hexagonal CaCu₅ in P6/mmm was studied in r2SCAN, where its heat of formation equals -0.1 eV atom⁻¹.

monoclinic CoTaTe₂ in P2₁/c was studied in r²SCAN+rVV10, where its heat of formation equals -0.3 eV atom⁻¹.

Within r2SCAN, hexagonal Fe₃GaSn₂ in P6/mmm is found to have a heat of formation of 0.0 eV atom⁻¹.

cubic Rh₃In in Pm3̄m was studied in r2SCAN, where its heat of formation equals -0.2 eV atom⁻¹.